{"compound": "Ba3Ti2SnO9", "space_group": "P4/mmm", "system": "at 12 GPa", "method": "DFT (PBE)", "mean atomic volume [Å³/atom]": 12.7}